Calculated properties

- YAl2As [P4/mmm]: r²SCAN heat of formation -0.70 eV atom⁻¹